Calculated properties

* TiN(111) with a complete NH monolayer at the would-be N positions, Al atom (in AlCl2; bonded to 2 Cl, and to 2 N of the surface) of the adsorbed product of the step N-H* + AlCl3 → N-AlCl2* + HCl, coverage 1.08 × 10¹⁴ cm⁻²: PBEsol ΔSCF on r2SCAN+rVV10 geometries (remark: not checked against measurements; an idealized termination; the product may have lower forms) EB(Al 2p3/2) + Φ(adsorbate-free surface) − EB(Al 2p3/2 of Al bonded to 3 Cl in gas-phase AlCl3) -5.82 eV
* disilicon dinitride oxide in Cmc21, aluminum replacing silicon complexed with nitrogen on the oxygen site, charge 0, spin 1, about C1 symmetry, nucleus: N with 3 Si at 1.69 to 1.74 Å, 2.74 Å from the atom with the most spin: HSE06 p-orbital spin population in the atom's PAW sphere 0.035 electrons
* wurtzite aluminium nitride, sulfur replacing nitrogen complexed with the nitrogen vacancy, charge +1, spin 1/2, about C1 symmetry, nucleus: Al with 2 N at 1.87 to 1.88 Å and 1 S at 2.27 Å, with the most spin: HSE06 (remark: the isotropic part lacks core polarization) ²⁷Al isotropic hyperfine coupling constant 286 MHz, ²⁷Al dipolar hyperfine coupling b (A∥ = a_iso + 2b) 22.4 MHz
* outward diffusion of N at the Co/Si-terminated CoSi(100) surface, the most weakly bound atom of an adsorbed layer of 5.1 N atoms/nm² (4 per cell), with the others left on the surface, from its most stable site 2.15 to 4.3 Å deep to that up to 2.15 Å deep: r2SCAN+rVV10 on rescaled rev-vdW-DF2 geometries (remark: not checked against measurements; the slab may have a lower magnetic state; the saddle leads to a state with another adatom moved; not the effective barrier, as the route passes a lower minimum that would trap the atom) energy of the saddle point relative to the starting site, without zero-point energy 1.02 eV
* initially unpassivated, dimerized germanium (100) in the buckled p(2×2) structure, after adsorbing 12.5 iodine atoms per nm², 1.28 nm² surface cell: r2SCAN+rVV10 (remark: a lower structure may exist; a rebuilt layer, which a real surface needn't reach) average Bader charge before modification on lifted surface Ge bonded to 2 added I 0.06 e, final mean Bader charge on lifted surface Ge with 2 bonds to added I 0.50 e, mean Ge–Ge back-bond length before modification (intact bonds, lifted surface Ge bonded to 2 added I) 2.531 Å, mean interatomic distance r(Ge–Ge) in the intact back bonds once the surface is modified, for a lifted surface Ge with 2 added I attached 2.606 Å
* clean (0001) surface of cobalt, S atom (bonded to 3 O and C) of intact adsorbed MeSO3H, coverage 1.19 × 10¹⁴ cm⁻²: r2SCAN on r2SCAN+rVV10 geometries (remark: at best metastable, as a reacted form is lower) Q_Bader of S (ground state) 3.15 e, Bader charge on S in the core-hole state, including the charge of the hole 2.27 e, Bader electron gain ΔN of the adsorbate in response to core ionization (overestimates the transferred charge) 0.43
* a-In-Si-Zn-O (In:Si:Zn = 3:1:2) containing an H_i defect, structure 5, 145 atoms per cell: DD-PBE0 + transition-state theory with r2SCAN prefactors (remark: a learned potential made the glass; the activation energy is too high, to judge by measurements on In-Ga-Zn oxides) trap-limited defect diffusivity at 100 °C as log10(D in cm²/s), EF at the CBM, trapping in charge state -1 -17.5, trap-limited defect diffusivity at 200 °C as log10(D in cm²/s), EF at the CBM, trapping in charge state -1 -14.1, trap-limited defect diffusivity at 300 °C as log10(D in cm²/s), EF at the CBM, trapping in charge state -1 -11.8, trap-limited defect diffusivity at 400 °C as log10(D in cm²/s), EF at the CBM, trapping in charge state -1 -10.3
* additional molybdenum atom in the amorphous As2Se3 matrix, net charge 0, mean of per-cell minimum-energy sites: HSE06 on r2SCAN geometries (remark: not checked against measurements; a learned potential made the glass; the guest binds to a flaw of the glass in some cells; the glass settled further in some cells) solution energy with a gas-phase Mo atom as reference -5.37 eV
* O vacancy with added H near the amorphous ZrO2/amorphous Al2O3 interface, distance from interface 1 into the amorphous Al2O3: 0.1 Å: HISS (remark: one site in one model; the glass itself may hold the carrier; the same calculation in HSE06 missed its lab check) 0/-1 trap level above the valence band edge of amorphous ZrO2 5.38 eV
* Si0.5Ge0.5(100) with Si–OH and Ge–H on every dimer, alternating sides along the dimer row, F atom (bonded to Cl; accepting an H bond from O; one of 3 alike) of intact adsorbed ClF3, coverage 0.82 × 10¹⁴ cm⁻²: HSE06 ΔSCF on r2SCAN+rVV10 geometries (remark: not checked against measurements; one random arrangement of the alloy; at best metastable, as a reacted form is lower; less sure, as electrons probably drifted into a level that the hole pulls down) F 1s CLS relative to gas-phase ClF3 (F bonded to Cl, averaged over 3 atoms) -4.90 eV
* diamond(100)-(2×1) with 1 F per dimer carbon (2 per dimer), etch step (*C)2(*CF)CF + HF(g) → (*C)(*CF)CF2 + *CH (HF breaking the C-C back bond), 1.01 nm² surface cell: RPBE//r2SCAN+rVV10 (remark: not checked against measurements) reactant adsorption energy (negative if bound) 0.07 eV, relative energy of the product (separated reactants = 0) 5.53 eV
* amorphous In-Zn oxide (In:Zn = 2:1), In atom (with a share of the trapped electrons; neighbours O at 2.20, 2.26, 2.30 and 2.53 Å; nearest metal Zn at 2.80 Å; 2.45 Å from the defect) at interstitial H (charge -1; as a hydroxyl; nearest metals In at 2.4 Å, In at 2.7 Å, In at 2.7 Å, In at 2.8 Å and Zn at 2.8 Å): HSE06 ΔSCF on r2SCAN geometries (remark: not checked against measurements; a learned potential made the glass; the structure isn't a minimum in HSE06; it may ionize in a larger cell; metals trap two of the electrons, and in HSE06 such forms are almost never as stable as charge +1; without the cell's charged background, about 0.2 eV higher per unit of positive charge) In 3d core-level shift (CLS) from the mean In binding energy in the pristine film -0.13 eV
* (101) surface of α-cristobalite SiO2 bearing 2.4 trimethylsiloxy and 2.4 OH groups per square nanometer, N atom (in a molecule with no bond to the surface; bonded to N and C) of intact adsorbed benzotriazole, coverage 0.61 × 10¹⁴ cm⁻²: r2SCAN ΔSCF on r2SCAN+rVV10 geometries (remark: not checked against measurements; one of several forms of this termination) core-level N 1s binding-energy shift (relative to N bonded to N and C in gaseous benzotriazole) -0.64 eV, initial-state part of the N 1s shift (relative to N bonded to N and C in gaseous benzotriazole) 0.29 eV, final-state (screening) part of the N 1s shift (relative to N bonded to N and C in gaseous benzotriazole) -0.93 eV
* tetragonal P42/nmc Hf0.5Zr0.5O2 co-doped with Y on 6.25% of cation sites and H on 3.12% of anion sites, cell and ions relaxed to zero stress, single Hf15Zr15Y2O62H2 SQS cell: GGA-PBEsol (remark: not checked against measurements) short lattice constant of the pseudocubic cell 5.067 Å, intermediate edge length of the pseudocubic cell 5.078 Å, largest pseudocubic lattice parameter 5.165 Å
* wurtzite gallium mononitride, cadmium replacing gallium complexed with cadmium replacing gallium, charge +1, spin 3/2, about C1 symmetry, nucleus: Ga with 4 N at 1.94 to 1.95 Å, 3.85 Å from the atom with the most spin, mean of 2 alike: r2SCAN on HSE06 geometries nuclear quadrupole coupling constant (NQCC) of gallium-69 5.00 MHz, N↑ − N↓ in the atom's Voronoi cell -0.003 electrons
* gaseous Fe(OH)2, name: dihydroxoiron: binary-encounter-Bethe (BEB) theory on G0W0 levels//ωB97X-D3(BJ) (remark: not checked against measurements) total electron impact ionisation cross-section at 70 eV 7.83 Å², total electron impact ionisation cross-section at 100 eV 8.08 Å², total electron impact ionisation cross-section at 200 eV 7.18 Å², total electron impact ionisation cross-section at 500 eV 4.70 Å², total electron impact ionisation cross-section at 1000 eV 2.99 Å²
* CHCHCHC/Rh(100): rev-vdW-DF2 (remark: this method missed its lab check) formation energy relative to CH4(g) and H2(g) 3.40 eV
* hydroxylated monoclinic HfO2(-111) surface (2.3 terminal OH/nm², 2.3 bridging OH/nm²), C atom (in C4H11O3Si; bonded to 3 H and C; one of 2 alike) of the adsorbed product of the step O-Si(OEt)3* + H2O → O-Si(OH)(OEt)2* + EtOH (earlier: Si(OEt)4 binds at O-H and loses OEt as EtOH), coverage 0.76 × 10¹⁴ cm⁻²: PBEsol ΔSCF on r2SCAN+rVV10 geometries (remark: its lab check passed, but had no case like this; the product may have lower forms) BE(C 1s) relative to E_vac of the surface prior to adsorption (single-line experimental calibration) 289.68 eV
* amorphous oxide with a metal composition of In:Ga:Zn = 1:4:1, O atom (bonded to 1 In and 3 Ga; to 3 Ga without the defect; 2.98 Å from the defect) at an O vacancy (charge +2; the missing O was bonded to 1 In and 3 Ga; nearest metals Ga at 2.1 Å, Ga at 2.2 Å, Ga at 2.3 Å, In at 2.5 Å and Ga at 3.1 Å): LAK on r2SCAN geometries (remark: such values missed their lab check; a learned potential made the glass; includes a lasting rearrangement of the glass) NQCC C_Q for ¹⁷O 3.25 MHz
* a-In-Zn-O (cation ratio In:Zn = 1:5), O atom (bonded to 1 In and 2 Zn; 2.81 Å from the defect) at an O vacancy (charge 0; the missing O was bonded to 1 In and 3 Zn; nearest metals Zn at 1.7 Å, Zn at 1.7 Å, Zn at 1.7 Å, In at 2.5 Å and In at 3.4 Å): r²SCAN (remark: not checked against measurements; a learned potential made the glass; with the core hole its sign may differ) O 1s binding energy shift in the initial-state approximation, relative to the O mean in the pristine film -0.27 eV, initial-state contribution to the O 1s binding energy shift, referenced to the same atom with no defect present -0.03 eV
* a-Ga-Zn-O (cation ratio Ga:Zn = 1:1), Ga atom (bonded to 4 O; 3.46 Å from the defect) at an O vacancy (charge 0; the missing O was bonded to 2 Ga and 1 Zn; nearest metals Ga at 1.5 Å, Ga at 1.7 Å, Ga at 3.5 Å, Ga at 3.6 Å and Zn at 3.6 Å): r²SCAN (remark: not checked against measurements; a learned potential made the glass; includes a lasting rearrangement of the glass; with the core hole its sign may differ) Ga 1s binding energy shift in the initial-state approximation, relative to the Ga mean in the pristine film 0.40 eV, initial-state contribution to the Ga 1s binding energy shift, referenced to the same atom with no defect present 0.04 eV
* zirconium(III) nitride in Fm-3m, interstitial oxygen (O_i) diffusion, P_O2 = 1 bar, hypothetical dilute solution with compound formation suppressed: r2SCAN+rVV10 + harmonic transition-state theory on rescaled r2SCAN geometries and vibrations (remark: not checked against measurements; beyond the dilute limit, so only a formal value) base-10 logarithm of the permeability in atoms per meter per second at 100 °C -2.7, base-10 logarithm of the permeability in atoms per meter per second at 400 °C 6.6, base-10 logarithm of the permeability in atoms per meter per second at 800 °C 10.9
* bare amorphous Al2O3, Cl atom (bonded to B, and to Al of the surface; one of 2 alike) of intact adsorbed BCl3, coverage 0.90 per nm²: PBEsol ΔSCF on r2SCAN+rVV10 geometries (remark: not checked against measurements; one small patch, and a learned potential made the glass; at best metastable, as a reacted form is lower; a bond of the surface opens) Cl 2p3/2 XPS chemical shift referenced to the Cl atom bonded to B in the free BCl3 molecule -1.36 eV
* wurtzite CdSe in P63mc, Ir on Cd's site: r2SCAN+rVV10 closest iridium–selenium distance, charge state 0 2.49 Å, Ir displacement from the ideal lattice site, charge state 0 0.02 Å